Computed values

Task: estimate the rev-vdW-DF2 result for the cyclo[CCH(O)CHCHCH] surface species on ruthenium (10-15).
Answer: net Bader charge of the adsorbate -1.08 e, Δφ on adsorption at 1.35 nm² per adsorbate -0.34 eV and highest harmonic wavenumber of the adsorbate 3060 cm-1